Computed values

[harmonic transition-state theory on RPBE//rev-vdW-DF2] CH2CHC* → CHCHC* + H* on Ru(0001): log₁₀ of the forward rate constant kf (s⁻¹) at 200 °C = 10.1, log₁₀ of the forward rate constant kf (s⁻¹) at 300 °C = 10.7, log₁₀ of the forward rate constant kf (s⁻¹) at 400 °C = 11.1, log10(k_rev/s⁻¹) at 300 °C, per site at unit coverages = 8.3
[r2SCAN-D4//ωB97X-D3(BJ)] dissociative electron attachment to gas-phase IrOI2 yielding IrOI⁻ + I (remark: not checked against measurements; includes a large, rough spin-orbit shift; a ground state's spin is unsure): thermodynamic threshold (T = 0 K) = -0.12 eV
[HSE06 hybrid DFT] ZrO2 with the monoclinic P21/c structure and dual cation substitution by Gd (3.12%) and Ta (3.12%), stress-free, one quasi-random Zr30GdTaO64 cell (remark: not checked against measurements; 4f levels left out): calculated band gap Eg (counting any defect levels) = 5.16 eV
[ωB97M-V/SMD//B3LYP-D4] aqueous cleavage of the Ga-N bond of Ga(OH)2(H2O)-NHGa(OH)2(H2O) (a cluster model of GaN) by oxalic acid, 3 further explicit waters, etchant at 1 mol/L, a path on which the metal first binds the new group (remark: this method missed its lab check; rough, as its top isn't a saddle; the metal has fewer neighbors than in many solids, so may react far more easily than its film; the metal may hold too few waters; ωB97M-V's barriers on metals are below measured ones; forms with a further bridge, which can be much lower, were left out): gas-phase electronic contribution to the activation free energy at 25 °C = 43.2 kJ/mol, implicit solvation term in ΔG‡ (25 °C) = 26.6 kJ/mol, ZPE correction to the activation free energy at 25 °C = -8.1 kJ/mol, thermal enthalpy term in the activation free energy at 25 °C = 1.6 kJ/mol, entropy term (-TΔS) of the free energy barrier at 25 °C = -3.5 kJ/mol
[RPBE//rev-vdW-DF2] atomic H on H-precovered Rh(111) (11.9 H/nm²), 1.01 nm² cell (remark: the same calculation in rev-vdW-DF2 missed its lab check on clean surfaces): formation energy referenced to gas-phase H2 = -0.30 eV, change in adsorption energy relative to the clean surface (positive = weaker binding) = 0.07 eV
[r2SCAN on r2SCAN+rVV10 geometries] α-cristobalite SiO2(101) slab with single (Q3) silanols at a coverage of 4.9 nm⁻², surface O atom (bonded to Si, and to Ru of the adsorbate; 0.2 Å below the adsorbate-free surface's top heavy atom) beside the adsorbed product of the step O-Ru(C5H5)* + H2 → O-RuH* + CpH (earlier: RuCp2 binds at O-H and loses Cp as CpH), coverage 0.61 per nm² (remark: the product may have lower forms): Bader charge on O in the ground state = -1.40 e, QTAIM charge of O in the presence of the core hole, including the hole's charge = -0.82 e
[HSE06 on r2SCAN geometries] amorphous In-Ga mixed oxide with a molar In-to-Ga ratio of 1:2, O atom (neighbours Ga at 1.83 Å (which has 5 O), Ga at 1.86 Å (4 O), In at 2.37 Å (3 O); 3.74 Å from the defect) at an O vacancy holding one H (charge -1; as H on metal; the missing O was bonded to 1 In and 3 Ga; nearest metals In at 2.0 Å, Ga at 2.1 Å, Ga at 2.2 Å, Ga at 2.4 Å and Ga at 3.2 Å) (remark: such values missed their lab check; a learned potential made the glass; metals trap two of the electrons, and in HSE06 such forms are almost never as stable as charge +1): C_Q(¹⁷O) = 4.23 MHz, electric field gradient asymmetry parameter = 0.48
[GGA-PBEsol] chlorinated α-Al2O3(0001), with 5.1 terminal Cl and 5.1 bridging OH per nm², band of the bend of OH bonded to three Al (the lower in wavenumber of 2 such; 7 modes per cell), 1.4 nm² cell (remark: such values missed their lab check in r2SCAN+rVV10; less sure, as it couples to atoms that were held): harmonic vibrational frequency (intensity-weighted average) = 671 cm^-1
[HSE06 hybrid DFT] one F atom replacing one O atom in amorphous In-Ga-Zn oxide (In:Ga:Zn atomic ratio 10:1:1), mean over 3 sites with 4 In around the replaced O (remark: a learned potential made the glass; not checked against measurements): energy of reaction of ½F2 with the oxygen vacancy of charge +2 to give a filled site of charge +1 (Fermi level at the bottom of the conduction band, negative if energetically favourable) = -4.48 eV
[ωB97M-V/C-PCM//B3LYP-D4] NH3 attack on a SiF3-OSi(OH)3 cluster representing SiO2 with Si–O bond rupture in aqueous medium, 3 further explicit waters, etchant at 1 mol/L, associative path (remark: this method missed its lab check): Gibbs energy change ΔG for forming the prereaction complex from the separated reactants at 25 °C = 17.1 kJ/mol, activation free energy from the separated reactants to the first transition state (Si–N bond formation) at 25 °C = 28.3 kJ/mol, free-energy difference at 25 °C (first intermediate, an adduct, minus separated reactants) = -11.1 kJ/mol, free energy of the second transition state (formation of the Si–O bond) relative to the isolated reactants at 25 °C = 9.6 kJ/mol, G_rel of intermediate 2 (adduct, 25 °C, reference: reactants at infinite separation) = -9.4 kJ/mol, ΔG(INT3, adduct) vs. separated reactants at 25 °C = 25.8 kJ/mol
[r2SCAN meta-GGA] monoclinic hafnium(IV) oxide (#14), defect pair of a hydrogen interstitial defect and a missing hafnium atom, charge -3, C1 symmetry, atom: the defect's H, with 1 O as neighbours: highest local vibrational mode (LVM) frequency with only this atom allowed to move = 3212 cm^-1, middle principal Einstein frequency of the atom with the rest of the lattice held fixed = 983 cm^-1, Einstein wavenumber along the softest principal axis (all other atoms fixed) = 689 cm^-1
[r2SCAN meta-GGA] a-InGaZnO4, O atom (bonded to 1 Ga and 3 Zn; 3.23 Å from the defect) at an O vacancy holding one H (charge +1; as H on metal; the missing O was bonded to 2 In, 1 Ga and 1 Zn; nearest metals In at 2.0 Å, Zn at 2.1 Å, Ga at 2.2 Å, In at 2.8 Å and Zn at 3.2 Å) (remark: such values missed their lab check; a learned potential made the glass): C_Q(¹⁷O) = 4.55 MHz, electric field gradient asymmetry parameter = 0.57
[r2SCAN+rVV10] Ti-doped polar orthorhombic HfO2 (Pca2₁) with Ti on 12.5% of cation sites, stress-free, one quasi-random Hf28Ti4O64 cell, single domain, axis 1 the long one and 3 along the polarization as counted from fluorite (remark: not checked against measurements): d31 = -7.7 pm/V, d32 = -2.1 pm/V, d15 = -6.0 pm/V, d24 = 7.3 pm/V
[HSE06 hybrid DFT] monoclinic HfO2 of space group P21/c doped with La (3.12% of cation sites) and Gd (3.12% of cation sites), compensated by vacancies on 1.56% of O sites, stress-free, one quasi-random Hf30LaGdO63 cell (remark: not checked against measurements): shortest pseudocubic lattice parameter = 5.153 Å, intermediate pseudo-cubic cell parameter = 5.204 Å, longest pseudocubic lattice parameter = 5.327 Å
[RPBE//rev-vdW-DF2] reaction cyclo[CH2CH2CHCHCH]* → CpH* + H* on Si-terminated C54-TiSi2(111) (remark: not checked against measurements): ΔE of reaction with adsorbates at infinite separation = 0.37 eV
[r2SCAN + Boltzmann transport] AlTa3C2 MAX phase (remark: this method missed its lab check): electron-phonon resistivity at 373 K along [100] = 31.9 μΩ·cm, ρph along the c axis at 373 K = 46.3 μΩ·cm, orientationally averaged phonon-limited resistivity at 373 K = 35.6 μΩ·cm
[B3LYP-D4/C-PCM] the first transition state in the aqueous cleavage of the Ge-Si bond of Ge(GeH3)(SiH3)(OH)-SiH3 (a cluster model of SiGe) by OH⁻, 3 further explicit waters, etchant at 1 mol/L, associative path; at this point: Ge-O forms and H transfer: internuclear distance of the scissile Ge–Si bond to the leaving group = 2.392 Å, modulus of the imaginary frequency ωi = 753 cm^-1, Ge···O distance for the bond being formed = 2.743 Å, angle θ between the incipient bond and the bond to the leaving group (LG) = 73 °
[PBEsol + defect scattering theory] Al3Ni (Pnma), interstitial Cl (remark: not checked against measurements; a host atom left its site as it relaxed): Δρ0,avg/c in the dilute limit = 33.3 μΩ cm per at.%
[ωB97X-D3(BJ)] transition state for the gas-phase silylation reaction SiH3N(CH3)2 + SiH2Cl2 → CH3N(CH3)SiH2SiHCl2 + H2, singlet path: modulus of the imaginary frequency ω‡ = 1135 cm^-1, silicon–hydrogen interatomic distance for the additional bond joining the reactants = 1.75 Å, Mayer bond order for the additional inter-reactant Si-H bond = 0.19, q_Hirshfeld (first reactant fragment) = 0.07 e
[PBE0-D3(BJ)/SMD//B3LYP-D4] aqueous Si-N scission of Si(NHSiH3)3-NH2 (SiN cluster model) by 2 HF, 3 further explicit waters, etchant at 1 mol/L, its parts already together, associative path (remark: this method missed its lab check): Gibbs energy change ΔG for forming the prereaction complex from the separated reactants at 25 °C = -15.0 kJ/mol, activation free energy from the separated reactants to the first transition state (Si–F bond formation) at 25 °C = 20.4 kJ/mol, Gibbs free energy change for forming the intermediate adduct from the separated reactants at 25 °C = -31.4 kJ/mol, free energy of the second transition state (Si–N bond breaking) relative to the isolated reactants at 25 °C = -12.5 kJ/mol, product-complex free energy at 25 °C, referenced to the free reactants = -80.7 kJ/mol
[rev-vdW-DF2] the reaction Ta(CH3O)3(NH3)* → Ta(CH3OH)(CH3O)2(NH2)* on N-terminated ε-TaN(10-11) (remark: the barrier may be too low, as DFT didn't follow the whole path): length of the breaking N-H bond in the transition state = 1.48 Å, d(O–H) at the transition state for the incipient bond = 1.10 Å, magnitude of the TS imaginary frequency with the slab atoms held fixed = 398 cm^-1, net charge on the adsorbate at the saddle point (Bader partitioning) = -0.13 e, zero-point vibrational energy correction to the forward reaction barrier = -0.13 eV
[ωB97X-D3(BJ)] gaseous TiCp(NH2)3⁻, doublet, anion of: triamido(cyclopentadienyl)titanium: maximum N–Ti–N valence angle = 109 °
[ωB97M-V/SMD//B3LYP-D4] the first intermediate in the aqueous oxidation of the Si-Sn bond of Si(OH)3-SnH3 (a cluster model of SiGeSn) by H2O2, 3 further explicit waters, etchant at 1 mol/L, multistep oxidation; at this point: adduct: WBI(Si–Sn_leaving) = 0.87, partial charge on the central Si from IAO population analysis = 1.47 e, charge of the departing Sn atom in the intrinsic atomic orbital basis = 0.41 e
[HSE06 on r2SCAN geometries] an extra Mo atom in amorphous GeO2, charge 0, mean over cells' lowest sites (remark: not checked against measurements; a learned potential made the glass): solution energy relative to an isolated Mo atom = -4.83 eV
[PBEsol on rescaled r2SCAN geometries] RuSi (Pm-3m), F trapped at a vacancy of Ru, F next to 3 Si and 1 Ru (remark: not checked against measurements): binding energy Eb between the vacancy and the F interstitial (zero-point vibrations omitted, positive if binding is favourable) = 3.09 eV, energy released when the vacancy captures an interstitial F atom (positive if exothermic, with r²SCAN zero-point correction) = 3.12 eV
[GGA-PBEsol] AuCu3-type lanthanum tristannide, r2SCAN structure: ⟨vF⟩ = 9.25 ×10⁵ m/s
[RPBE] Al_2 on TiN(111):O, with O in all sites of the next N layer, unreacted with the surface (remark: the same calculation in r2SCAN+rVV10 missed its lab check; an idealized termination): energy of the heaped or upright form less the flat-lying form = 0.71 eV
[HSE06 (partly with r2SCAN force constants) + T-matrix and Boltzmann transport] bixbyite diindium trioxide, nitrogen atom occupying an oxygen lattice site, charge +3, 2 unpaired electrons, N relaxed off the site, no free-carrier scattering, 1e20 defects/cm³ (remark: the same calculation in r2SCAN missed its lab check on dopants that give free carriers; leaves out scattering by the defect's spin or reorientation; rough, as an atom is too loosely held to be harmonic): LTC at 300 K with the defect modelled solely by its mass difference ΔM = 12.8 W m⁻¹ K⁻¹
[r2SCAN+rVV10] antipolar Pbca-HfO2 with 12.5% Si on the cation sublattice and sequential dopant filling of adjacent (010) cation planes (indexed in the polar cell), stress-free, Hf28Si4O64 cell: average volume per cation = 32.19 Å^3
[HSE06 on r2SCAN geometries] amorphous In-Ga mixed oxide with a molar In-to-Ga ratio of 1:1, O atom (bonded to 1 In and 2 Ga; 2.88 Å from the defect) at interstitial H (charge +1; as a hydroxyl; nearest metals Ga at 2.4 Å, In at 2.6 Å, Ga at 2.9 Å, In at 3.0 Å and In at 3.2 Å) (remark: such values missed their lab check; a learned potential made the glass): C_Q(¹⁷O) = 5.48 MHz
[a collision-limit estimate on ωB97M(2)//PBE0-D3(BJ)] the gas-phase reaction MoEt6 → MoEt5 + Et (remark: not checked against measurements): upper limit of log10 k∞ (k∞ in s⁻¹) at 200 °C = 10.1, upper limit of log10 k∞ (k∞ in s⁻¹) at 300 °C = 12.0
[r2SCAN+rVV10 on rescaled rev-vdW-DF2 geometries] Ta in place of one Nb atom in the top plane of the Nb(110) surface (remark: the same calculation in rev-vdW-DF2 missed its lab check on pure metals): substitution energy of Ta for Nb relative to bulk Ta and bulk Nb = 0.19 eV, segregation energy relative to the equivalent site 4.6 Å below the surface (negative if this site is favored) = 0.21 eV